[SevenNet-l3i5+D3(BJ) (machine-learned potential)] monoclinic LiTeO3F in C2/m (remark: doubtful: it relaxed to a cell whose proportions differ from the given one's by over 8%): volume per atom = 14.2 Å³ per atom
[MACE-MPA-0 (machine-learned potential)] cubic CrMn2Ni in Fm-3m: volume per atom = 12.1 Å³ per atom